Calculated properties

crystal  symmetry  case  method  remark  result
Al4InCuO8  F-43m  -  SOGGA11-X  doubtful  computed widest gap near the Fermi level 3.985 eV
SrAgCrSe3  P21/m  Pt substituting for Ag, 1 in 4  DFT (PBEsol)  -  computed gap between filled and empty levels 0.000 eV
AgAuSc  P4/mmm  (110) face, thickness t = 9.9 Å  SevenNet-0 (machine-learned potential)  -  surface energy 0.90 J/m2
Zn4Mg4S7Se  Pm  neutral S vacancy defect (site 6 of 7), supercell size: 32 atoms, reference: pure elements  MS-PBEl  doubtful: it includes the strain energy of another functional's geometry  formation energy 3.94 eV